First-principles data

orthorhombic Co-Rh-In compound CoRhIn4 [Pmmm], (1,1) superlattice by r²SCAN → average volume per atom 20.3 Å³/atom
tetragonal Rh-Au-Cd compound RhAuCd4 [P4/mmm] by HSE06 → average volume per atom 22.5 Å³/atom
SrCuP [P-6m2] by PBEsol → average volume per atom 20.1 Å³/atom
BaSrAu3Al4As [Pmm2], 1 + 1 superlattice by HSE06 → average volume per atom 22.1 Å³/atom